DFT results

SrMnSi₂O₆ in C2/c was studied in r2SCAN+U, where its 44 component of the elastic stiffness tensor in Voigt notation equals 63.4 GPa, its 55 component of the elastic stiffness tensor in Voigt notation equals 56.4 GPa, its 66 component of the elastic stiffness tensor in Voigt notation equals 65.3 GPa, its 15 component of the elastic stiffness tensor in Voigt notation equals 11.5 GPa, its 25 component of the elastic stiffness tensor in Voigt notation equals 2.6 GPa and its 35 component of the elastic stiffness tensor in Voigt notation equals 24.0 GPa.

Sc₂ZrSnC in P4/mmm was studied in r2SCAN, where its ε″ (interband, 3 eV) equals 15 and its ε″ (interband, 5 eV) equals 11.

CoSi in C2/m was studied in r2SCAN, where its net magnetic moment μ equals 0.00 Bohr magnetons per atom.

Within r2SCAN shifted to the HSE06 gap, Nb9VO25 in I-4 is found to have a RI (long-wavelength limit) of 2.22, a high-frequency dielectric constant ε∞ of 4.92, a refractive index at a wavelength of 589 nm of 2.31, a long-wavelength Δn of 0.052, a Δn(589 nm) of 0.057 and an Abbe number Vd of 19.

KGdPdO₃ in C2/m was studied in r2SCAN, where its dE_g/dP equals 9.8 meV/GPa, its calculated band gap volume deformation potential equals -0.71 eV, its calculated V(∂Eg^dir/∂V) equals -0.81 eV, its logarithmic derivative of the magnetic moment with respect to volume equals 0.01 and its bulk modulus B equals 72.8 GPa.

Ag2Au3In2 in C2/m was studied in r2SCAN, where its volume equals 19.5 Å3/atom.

NbMo2 in I4/mmm was studied in r2SCAN, where its ε″ (interband, 0.5 eV) equals 44, its ε″ (interband, 0.75 eV) equals 45, its ε″ (interband, 1 eV) equals 42, its ε″ (interband, 1.25 eV) equals 38, its ε″ (interband, 1.5 eV) equals 32 and its ε″ (interband, 2 eV) equals 25.

Within r2SCAN, CaPd₆In in P6̄m2 is found to have a 400–700 nm absorption cross section per volume of a sphere in water in the small-particle limit of 21 μm²/μm³ and a 700–1350 nm absorption cross section per volume of a sphere in water in the small-particle limit of 5.4 μm²/μm³.